First-principles data

* gas-phase dissociative electron attachment e⁻ + Ru(CO)3(PMe3) → Ru(CO)2(PMe3)⁻ + CO: ωB97M-V//ωB97X-D3(BJ) (remark: not checked against measurements) thermochemical threshold at 0 K 0.86 eV